At the HSE06, as a correction to r2SCAN+rVV10 level, cubic Ga7AlAs8(110) surface in F-43m shows an ionisation potential at the HSE06 level of 5.34 eV and a depth of the HSE06 conduction band edge below the vacuum level at the most stable surface of 3.62 eV.